Simulation summary

We ran r²SCAN+rVV10 on the reaction HfCl4 → HfCl3* + Cl* (opening one of the surface's Si-O bonds) on α-cristobalite SiO2(101) with 4.9 Cl per nm² (1.63 nm² cell) and found that its Bader net atomic charge of the reacting Si at the saddle point is 3.26 e, its Bader net atomic charge of the reacting O at the saddle point is -1.55 e, its Bader net atomic charge of the reacting Hf at the saddle point is 2.46 e and its Bader net atomic charge of the reacting Cl at the saddle point is -0.74 e.